Task: estimate the MACE-MPA-0 (machine-learned potential) result for monoclinic Li₂TaNbO₆ [C2] ((001) biaxial strain, ε = -1.5%).
Answer: volume per atom 12 A^3/atom